Simulation summary

Ba4TeI4(110) surface in #12, 9.2 Å thick by HSE => computed lowest direct bandgap 0.269 eV